## rhombohedral BaTiO3(11-20) covered by tetragonal YSi2(001)
r2SCAN+rVV10 results
shortest distance across: 1.69 Å
interface dipole: 0.94 eV

## GaSe(0001) [P63/mmc] covered by fcc Pd(111)
r2SCAN+rVV10 results
shortest distance across: 2.44 Å
interface dipole: 0.78 eV

## cubic Dy2O3(110) covered by tetragonal ZrS(001)
r2SCAN+rVV10 results
shortest distance across: 2.09 Å
interface dipole: 1.43 eV

## I4/mmm HfH2(101) on R-3m MgB9N(10-11)
r2SCAN+rVV10 results
shortest distance across: 1.39 Å
interface dipole: -0.24 eV